compound & space group & functional & result \\
\hline
Ba$_2$Pd$_6$Si & R$\bar{3}$m, #166 & DFT (r2SCAN) & volumetric mass density 8.80 g/cc; E$_{compound}$ − E$_{competing}$ phases 42 meV/atom; cohesive energy of the solid 4.33 eV per atom; total density of states (TDOS) at E$_F$ 0.23 per eV per atom \\
Mg$_3$In$_2$AlP$_3$Se$_2$S & Pmn2$_1$, #31 & DFT (r2SCAN) & volumetric mass density 3.46 g/cc; E$_{compound}$ − E$_{competing}$ phases 66 meV/atom; cohesive energy of the solid 3.60 eV per atom \\
Pd15CuBeBi7 & P1 & DFT (r2SCAN) & volumetric mass density 12.09 g/cc; E$_{compound}$ − E$_{competing}$ phases 74 meV/atom; cohesive energy of the solid 3.77 eV per atom; total density of states (TDOS) at E$_F$ 0.37 per eV per atom \\
Ni$_6$GaTe$_8$Br$_3$ & P$\bar{3}$m1, #164 & r²SCAN+rVV10 & volumetric mass density 6.08 g/cc; E$_{compound}$ − E$_{competing}$ phases 73 meV/atom; cohesive energy of the solid 3.48 eV per atom; total density of states (TDOS) at E$_F$ 0.33 per eV per atom \\